Computed values

[DFT-r2SCAN] Si2N2O (Cmc21), B on Si's site next to a vacancy of N, charge 0: q_Bader(N) for one atom 3.6 Å from the defect center = -2.31 e, q_Bader(O) for one atom 3.6 Å from the defect center = -1.64 e, q_Bader(N) for one atom 3.8 Å from the defect center = -2.31 e, q_Bader(Si) for one atom 4.2 Å from the defect center = 3.13 e, q_Bader(N) for one atom 4.4 Å from the defect center = -2.31 e
[DFT-r2SCAN] amorphous Ga-Zn-O with Ga:Zn = 1:5, O atom (bonded to 4 Zn; 2.69 Å from the defect) at an O vacancy (charge +2; the missing O was bonded to 1 Ga and 3 Zn; nearest metals Zn at 2.3 Å, Zn at 2.4 Å, Ga at 2.7 Å, Zn at 2.7 Å and Zn at 3.2 Å) (remark: not checked against measurements; a learned potential made the glass; without the cell's charged background, about 0.2 eV higher per unit of positive charge; with the core hole its sign may differ): initial-state O 1s core-level binding energy shift relative to the O average in the defect-free film = 0.13 eV, change in the atom's initial-state O 1s binding energy on introducing the defect = 0.36 eV